Computed values

[DFT-r2SCAN] PbSn4Se5 (C2/m), neutral hydrogen interstitial (H_{i}), 30-atom cell, from the pure elements: defect formation enthalpy ΔHf = 1.3 eV
[DFT-r2SCAN] ordered Ge0.5Si0.5O2 (Pmmm), neutral vacant oxygen site (Va_{O}) (next to 3 Si), 48-atom cell, from the pure elements: defect formation enthalpy ΔHf = 6.9 eV
[DFT-HSE06] Pt5Zn3 (Cmmm), neutral Zn-on-Pt antisite (site 1 of 3), 32-atom cell, Pt-rich (remark: doubtful: it includes the strain energy of another functional's geometry): defect formation enthalpy ΔHf = 0.5 eV
[r2SCAN+SOC] ordered Cd0.125Zn0.875S0.75Te0.25 (Cm), neutral vacant sulfur site (Va_{S}) (site 4 of 4), 32-atom cell, from the pure elements (remark: doubtful: it includes the strain energy of another functional's geometry): defect formation enthalpy ΔHf = 4.1 eV
[DFT-PBEsol] Pt2Ni3B2 (C2/m), neutral Ni vacancy (4-fold site), 35-atom cell, from the pure elements: defect formation enthalpy ΔHf = 1.0 eV
[SevenNet-0 (machine-learned potential)] hexagonal LaH3O3, neutral vacant oxygen site (Va_{O}), 28-atom cell, from the pure elements: defect formation enthalpy ΔHf = 4.0 eV
[HSE06+D3(BJ)] ScTaO4 (P2/m), neutral Ta vacancy, 24-atom cell, from the pure elements (remark: doubtful: it includes the strain energy of another functional's geometry): defect formation enthalpy ΔHf = 14.1 eV
[vdW-DF3-opt2] PdAu2Cu4Sn5 (P3m1), neutral palladium on the tin site (Pd_{Sn}) (site 5 of 5), 36-atom cell, from the pure elements (remark: doubtful: it includes the strain energy of another functional's geometry): defect formation enthalpy ΔHf = 0.2 eV
[DFT-r2SCAN] MgScNi4 (F-43m), neutral vacant nickel site (Va_{Ni}), 24-atom cell, from the pure elements: defect formation enthalpy ΔHf = 1.9 eV
[DFT-r2SCAN] Ga6N5Sb (Pm), neutral vacant nitrogen site (Va_{N}) (site 3 of 5), 24-atom cell, from the pure elements: defect formation enthalpy ΔHf = 0.6 eV
[DFT-r2SCAN] Y2PTe (R-3m), neutral vacant phosphorus site (Va_{P}), 28-atom cell, from the pure elements: defect formation enthalpy ΔHf = 4.6 eV
[r2SCAN+rVV10] GeSi11 (R3), neutral Si vacancy (site 3 of 7), 48-atom cell, Si-rich: defect formation enthalpy ΔHf = 3.9 eV
[r2SCAN+SOC] Mg5Pt6Al (Immm), neutral platinum on the magnesium site (Pt_{Mg}) (site 2 of 3), 24-atom cell, from the pure elements (remark: doubtful: it includes the strain energy of another functional's geometry): defect formation enthalpy ΔHf = 1.5 eV
[DFT-PBEsol] BaZn2Si2 (I4/mmm), neutral O interstitial, 25-atom cell, from the pure elements: defect formation enthalpy ΔHf = -2.4 eV
[DFT-PBEsol] Ba6Ag5Ga (C2/m), neutral vacant barium site (Va_{Ba}) (14-fold site), 24-atom cell, from the pure elements (remark: doubtful: the cell, or its vacuum, may be too small for this result): defect formation enthalpy ΔHf = 0.9 eV
[PET-OMAD-S (machine-learned potential)] IrAgCu2Al4 (P3m1), neutral Al-on-Ir antisite, 32-atom cell, from the pure elements: defect formation enthalpy ΔHf = 3.0 eV
[MS0] MgInAlO4 (Cm), neutral interstitial oxygen (O_{i}), 28-atom cell, from the pure elements (remark: doubtful: it includes the strain energy of another functional's geometry): defect formation enthalpy ΔHf = 1.2 eV
[DFT-r2SCAN] Mo4AlGeC2 (P-6m2), neutral vacant molybdenum site (Va_{Mo}) (site 1 of 2), 32-atom cell, from the pure elements: defect formation enthalpy ΔHf = 0.8 eV
[DFT-PBEsol] Ag6ZnGa5 (C2/m), neutral Ga vacancy (next to 6 Ag, 5 Ga and 1 Zn), 36-atom cell, from the pure elements: defect formation enthalpy ΔHf = 0.5 eV
[HSE06+D3(BJ)] LiYB4H16 (P-42m), neutral interstitial hydrogen (H_{i}), 44-atom cell, from the pure elements (remark: doubtful: it includes the strain energy of another functional's geometry): defect formation enthalpy ΔHf = 2.4 eV
[DFT-HSE06] Hf2ZrPd4Si4 (C2/m), neutral interstitial silicon (Si_{i}), 33-atom cell, from the pure elements (remark: doubtful: it includes the strain energy of another functional's geometry): defect formation enthalpy ΔHf = 3.0 eV
[DFT-HSE06] Na2CdSnCl6 (R3), neutral copper interstitial (Cu_{i}), 30-atom cell, from the pure elements (remark: doubtful: it includes the strain energy of another functional's geometry): defect formation enthalpy ΔHf = 2.0 eV
[MACE-MPA-0 (machine-learned potential)] Lu4Zr3O12 (P-1), neutral vacant oxygen site (Va_{O}) (site 6 of 6), 38-atom cell, from the pure elements: defect formation enthalpy ΔHf = 5.6 eV
[PET-MAD-S 1.6 (machine-learned potential)] BaMg8Al4 (I4/mmm), neutral aluminum on the magnesium site (Al_{Mg}) (10-fold site), 52-atom cell, from the pure elements: defect formation enthalpy ΔHf = 0.0 eV
[DFT-r2SCAN] Ba2H3I (P-3m1), neutral vacant barium site (Va_{Ba}), 24-atom cell, from the pure elements: defect formation enthalpy ΔHf = 3.8 eV
[DFT-HSE06] SrMg2YAu4 (R-3m), neutral vacant magnesium site (Va_{Mg}), 32-atom cell, from the pure elements (remark: doubtful: it includes the strain energy of another functional's geometry): defect formation enthalpy ΔHf = 1.4 eV
[PET-OMAD-S (machine-learned potential)] LaPd6Cu6 (C2/m), neutral Pd vacancy (site 2 of 3), 26-atom cell, from the pure elements: defect formation enthalpy ΔHf = 1.3 eV
[MACE-MPA-0 (machine-learned potential)] MgZn5S3Te3 (P3m1), neutral vacant tellurium site (Va_{Te}) (site 2 of 3), 36-atom cell, from the pure elements: defect formation enthalpy ΔHf = 3.1 eV
[DFT-PBEsol] Ag5Al3 (P-4m2), neutral vacant silver site (Va_{Ag}) (site 3 of 4), 32-atom cell, Ag-rich: defect formation enthalpy ΔHf = 0.8 eV
[DFT-PBEsol] ordered Cd0.4Zn0.6S0.4Te0.6 (R3m), neutral vacant sulfur site (Va_{S}) (next to 1 Cd and 3 Zn), 30-atom cell, from the pure elements: defect formation enthalpy ΔHf = 2.5 eV
[SevenNet-l3i5 (machine-learned potential)] Cd4Zn2S5Te (Cm), neutral tellurium on the cadmium site (Te_{Cd}) (site 3 of 4), 24-atom cell, from the pure elements: defect formation enthalpy ΔHf = 2.1 eV
[vdW-DF-cx] Mg2RuH6 (Fm-3m), neutral vacant ruthenium site (Va_{Ru}), 72-atom cell, from the pure elements (remark: doubtful: it includes the strain energy of another functional's geometry): defect formation enthalpy ΔHf = 7.1 eV